DFT results

NbIr3 in Pm-3m, cubic (r2SCAN structure) was studied in r²SCAN + SOC + Boltzmann transport with a constant relaxation time (remark: the same calculation in r2SCAN missed its lab check on Hall coefficients for a constant mean free path), where its normal Hall coefficient at 295 K (low field, negative for n-type conduction) equals 3.28 ×10⁻¹⁰ m³/C.
MgRh6As4 in P-6m2, hexagonal (r2SCAN structure) was studied in PBEsol + Boltzmann transport with a constant relaxation time (remark: the same calculation in r2SCAN missed its lab check on Hall coefficients for a constant mean free path), where its ordinary low-field Hall coefficient RH for B ∥ a at 295 K (negative for electrons) equals 0.746 ×10⁻¹⁰ m³/C, its ordinary part of the weak-field Hall coefficient at 295 K for H//c (RH < 0 if electron-like) equals 4.92 ×10⁻¹⁰ m³/C and its orientationally averaged weak-field ordinary Hall coefficient at 295 K equals 2.14 ×10⁻¹⁰ m³/C.
LaCoSi3 in I4mm, tetragonal (r2SCAN structure) was studied in LAK + Boltzmann transport with a constant relaxation time (remark: the same calculation in r2SCAN missed its lab check on Hall coefficients for a constant mean free path), where its ordinary low-field Hall coefficient RH for B ∥ a at 295 K (negative for electrons) equals 0.744 ×10⁻¹⁰ m³/C, its ordinary part of the weak-field Hall coefficient at 295 K for H//c (RH < 0 if electron-like) equals 0.212 ×10⁻¹⁰ m³/C and its orientationally averaged weak-field ordinary Hall coefficient at 295 K equals 0.566 ×10⁻¹⁰ m³/C.
B33 HfPt in Cmcm, orthorhombic (r2SCAN structure, axes a < c < b) was studied in r²SCAN + Boltzmann transport with a constant mean free path (remark: this method missed its lab check; the lattice has imaginary phonons at 295 K in one or more functionals), where its ordinary low-field Hall coefficient RH for B ∥ a at 295 K (negative for electrons) equals -2.90 ×10⁻¹⁰ m³/C, its ordinary Hall coefficient R0 at 295 K in a weak field parallel to b (negative for electron-like carriers) equals -1.19 ×10⁻¹⁰ m³/C, its ordinary part of the weak-field Hall coefficient at 295 K for H//c (RH < 0 if electron-like) equals -0.015 ×10⁻¹⁰ m³/C and its orientationally averaged weak-field ordinary Hall coefficient at 295 K equals -1.37 ×10⁻¹⁰ m³/C.
Bi9I2 in P2_1/m, monoclinic (r2SCAN structure, axes b < a < c) was studied in r²SCAN + Boltzmann transport with a constant relaxation time (remark: this method missed its lab check on Hall coefficients for a constant mean free path; without dispersion, so weakly bound layers or chains may lie too far apart; the mean Hall coefficient's sign depends on the scattering that is assumed; so anisotropic that a polycrystal's value can lie far from the mean), where its orientationally averaged weak-field ordinary Hall coefficient at 295 K equals -9.37 ×10⁻¹⁰ m³/C.
Within HSE06 + Boltzmann transport with a constant mean free path, LaAuAl3 in I4mm, tetragonal (r2SCAN structure) (remark: the same calculation in r2SCAN missed its lab check) is found to have an ordinary low-field Hall coefficient RH for B ∥ a at 295 K (negative for electrons) of 3.71 ×10⁻¹⁰ m³/C, an ordinary part of the weak-field Hall coefficient at 295 K for H//c (RH < 0 if electron-like) of 4.10 ×10⁻¹⁰ m³/C and an orientationally averaged weak-field ordinary Hall coefficient at 295 K of 3.84 ×10⁻¹⁰ m³/C.
YNiGa in Pnma (r2SCAN structure, axes b < a < c) was studied in LAK + Boltzmann transport with a constant relaxation time (remark: the same calculation in r2SCAN missed its lab check on Hall coefficients for a constant mean free path; a component's sign depends on the scattering that is assumed), where its ordinary low-field Hall coefficient RH for B ∥ a at 295 K (negative for electrons) equals -0.375 ×10⁻¹⁰ m³/C, its ordinary Hall coefficient R0 at 295 K in a weak field parallel to b (negative for electron-like carriers) equals -6.06 ×10⁻¹⁰ m³/C, its ordinary part of the weak-field Hall coefficient at 295 K for H//c (RH < 0 if electron-like) equals 0.628 ×10⁻¹⁰ m³/C and its orientationally averaged weak-field ordinary Hall coefficient at 295 K equals -1.93 ×10⁻¹⁰ m³/C.
ScGe in Cmcm, orthorhombic (r2SCAN structure, axes c < a < b) was studied in LAK + Boltzmann transport with a constant relaxation time (remark: the same calculation in r2SCAN missed its lab check on Hall coefficients for a constant mean free path; so anisotropic that a polycrystal's value can lie far from the mean), where its ordinary low-field Hall coefficient RH for B ∥ a at 295 K (negative for electrons) equals -0.559 ×10⁻¹⁰ m³/C, its ordinary Hall coefficient R0 at 295 K in a weak field parallel to b (negative for electron-like carriers) equals 4.51 ×10⁻¹⁰ m³/C, its ordinary part of the weak-field Hall coefficient at 295 K for H//c (RH < 0 if electron-like) equals 10.3 ×10⁻¹⁰ m³/C and its orientationally averaged weak-field ordinary Hall coefficient at 295 K equals 4.76 ×10⁻¹⁰ m³/C.
Within PBEsol + Boltzmann transport with a constant relaxation time, rocksalt LaSe (r2SCAN structure) (remark: the same calculation in r2SCAN missed its lab check on Hall coefficients for a constant mean free path; without dispersion, so weakly bound layers or chains may lie too far apart) is found to have a normal Hall coefficient at 295 K (low field, negative for n-type conduction) of -3.14 ×10⁻¹⁰ m³/C.
Within r²SCAN + Boltzmann transport with a constant mean free path, YPt2Si2 in P4/nmm (r2SCAN structure) (remark: this method missed its lab check) is found to have an ordinary low-field Hall coefficient RH for B ∥ a at 295 K (negative for electrons) of 0.811 ×10⁻¹⁰ m³/C, an ordinary part of the weak-field Hall coefficient at 295 K for H//c (RH < 0 if electron-like) of 1.30 ×10⁻¹⁰ m³/C and an orientationally averaged weak-field ordinary Hall coefficient at 295 K of 0.976 ×10⁻¹⁰ m³/C.
Within HSE06 + Boltzmann transport with a constant relaxation time, L12 Ni3Sn in Pm-3m, cubic (r2SCAN structure) (remark: the same calculation in r2SCAN missed its lab check on Hall coefficients for a constant mean free path; the mean Hall coefficient's sign depends on the scattering that is assumed) is found to have a normal Hall coefficient at 295 K (low field, negative for n-type conduction) of 18.4 ×10⁻¹⁰ m³/C.
Rh3P2 in P-4m2, tetragonal (r2SCAN structure) was studied in PBEsol + Boltzmann transport with a constant relaxation time (remark: the same calculation in r2SCAN missed its lab check on Hall coefficients for a constant mean free path; the lattice has imaginary phonons at 295 K in one or more functionals), where its ordinary low-field Hall coefficient RH for B ∥ a at 295 K (negative for electrons) equals 0.007 ×10⁻¹⁰ m³/C, its ordinary part of the weak-field Hall coefficient at 295 K for H//c (RH < 0 if electron-like) equals -0.617 ×10⁻¹⁰ m³/C and its orientationally averaged weak-field ordinary Hall coefficient at 295 K equals -0.201 ×10⁻¹⁰ m³/C.
Within PBEsol + Boltzmann transport with a constant relaxation time, LaRuGe in P4/nmm, tetragonal (r2SCAN structure) (remark: the same calculation in r2SCAN missed its lab check on Hall coefficients for a constant mean free path; a component's sign depends on the scattering that is assumed) is found to have an ordinary low-field Hall coefficient RH for B ∥ a at 295 K (negative for electrons) of -0.564 ×10⁻¹⁰ m³/C, an ordinary part of the weak-field Hall coefficient at 295 K for H//c (RH < 0 if electron-like) of 3.88 ×10⁻¹⁰ m³/C and an orientationally averaged weak-field ordinary Hall coefficient at 295 K of 0.917 ×10⁻¹⁰ m³/C.
Li2PdSb in F-43m, cubic was studied in r²SCAN + Boltzmann transport with electron-phonon scattering (remark: this method missed its lab check on Hall coefficients for a constant mean free path), where its normal Hall coefficient at 295 K (low field, negative for n-type conduction) equals 2.44 ×10⁻¹⁰ m³/C and its lattice-scattering-limited Hall mobility at 295 K equals 17 cm2/V·s.
LaRh3B2 in P6/mmm, hexagonal (r2SCAN structure) was studied in LAK + Boltzmann transport with a constant mean free path (remark: the same calculation in r2SCAN missed its lab check; so anisotropic that a polycrystal's value can lie far from the mean), where its ordinary low-field Hall coefficient RH for B ∥ a at 295 K (negative for electrons) equals 2.49 ×10⁻¹⁰ m³/C, its ordinary part of the weak-field Hall coefficient at 295 K for H//c (RH < 0 if electron-like) equals 6.42 ×10⁻¹⁰ m³/C and its orientationally averaged weak-field ordinary Hall coefficient at 295 K equals 3.80 ×10⁻¹⁰ m³/C.
Within HSE06 + Boltzmann transport with a constant relaxation time, LaRh in Cmcm (r2SCAN structure, axes a < c < b) (remark: the same calculation in r2SCAN missed its lab check on Hall coefficients for a constant mean free path) is found to have an ordinary low-field Hall coefficient RH for B ∥ a at 295 K (negative for electrons) of -4.34 ×10⁻¹⁰ m³/C, an ordinary Hall coefficient R0 at 295 K in a weak field parallel to b (negative for electron-like carriers) of 6.96 ×10⁻¹⁰ m³/C, an ordinary part of the weak-field Hall coefficient at 295 K for H//c (RH < 0 if electron-like) of -27.9 ×10⁻¹⁰ m³/C and an orientationally averaged weak-field ordinary Hall coefficient at 295 K of -8.43 ×10⁻¹⁰ m³/C.